Computed values

Q: What does r2SCAN + SOC + Boltzmann transport give for Al3Ir in P63/mmc (remark: the same calculation in r2SCAN missed its lab check; the lattice has imaginary phonons at 295 K in one or more functionals)?
A: The electron mean free path at 295 K, as ρλ over the phonon-limited resistivity (along a) is 12.4 nm, the electron mean free path at 295 K, as ρλ over the phonon-limited resistivity (along c) is 5.77 nm, the current-weighted electron mean free path at 295 K (along a) is 19.1 nm and the current-weighted electron mean free path at 295 K (along c) is 12.5 nm.

Task: estimate the RPBE + Boltzmann transport result for fcc aluminium.
Answer: electron mean free path at 295 K, as ρλ over the phonon-limited resistivity 20.0 nm and current-weighted electron mean free path at 295 K 21.3 nm

Q: What does PBEsol + Boltzmann transport give for LiPt7 in Fm-3m (remark: the same calculation in r2SCAN missed its lab check)?
A: The electron mean free path at 295 K, as ρλ over the phonon-limited resistivity is 5.61 nm and the current-weighted electron mean free path at 295 K is 6.69 nm.

Q: What does RPBE + Boltzmann transport give for NiAs-type PtPb (remark: the same calculation in r2SCAN missed its lab check)?
A: The electron mean free path at 295 K, as ρλ over the phonon-limited resistivity (along a) is 5.38 nm, the electron mean free path at 295 K, as ρλ over the phonon-limited resistivity (along c) is 4.06 nm, the current-weighted electron mean free path at 295 K (along a) is 6.07 nm and the current-weighted electron mean free path at 295 K (along c) is 5.43 nm.

Task: estimate the RPBE + Boltzmann transport result for niobium tin carbide MAX phase (remark: the same calculation in r2SCAN missed its lab check).
Answer: electron mean free path at 295 K, as ρλ over the phonon-limited resistivity (along a) 7.04 nm, electron mean free path at 295 K, as ρλ over the phonon-limited resistivity (along c) 6.19 nm, current-weighted electron mean free path at 295 K (along a) 7.39 nm and current-weighted electron mean free path at 295 K (along c) 6.70 nm

Q: What does RPBE + Boltzmann transport give for CaCo2Si2 in I4/mmm, #139 (remark: the same calculation in r2SCAN missed its lab check)?
A: The electron mean free path at 295 K, as ρλ over the phonon-limited resistivity (along a) is 11.9 nm, the electron mean free path at 295 K, as ρλ over the phonon-limited resistivity (along c) is 13.2 nm, the current-weighted electron mean free path at 295 K (along a) is 12.8 nm and the current-weighted electron mean free path at 295 K (along c) is 13.8 nm.

Q: What does r2SCAN + Boltzmann transport give for nickel monosilicide in Pmmn, #59 (with the a axis shorter than b) (remark: this method missed its lab check)?
A: The electron mean free path at 295 K, as ρλ over the phonon-limited resistivity (along a) is 12.7 nm, the electron mean free path at 295 K, as ρλ over the phonon-limited resistivity (along b) is 14.6 nm, the electron mean free path at 295 K, as ρλ over the phonon-limited resistivity (along c) is 16.2 nm, the current-weighted electron mean free path at 295 K (along a) is 14.2 nm, the current-weighted electron mean free path at 295 K (along b) is 16.3 nm and the current-weighted electron mean free path at 295 K (along c) is 17.6 nm.

Task: estimate the RPBE + Boltzmann transport result for A15 Mo3Al in Pm-3n (remark: the same calculation in r2SCAN missed its lab check).
Answer: electron mean free path at 295 K, as ρλ over the phonon-limited resistivity 6.29 nm and current-weighted electron mean free path at 295 K 6.77 nm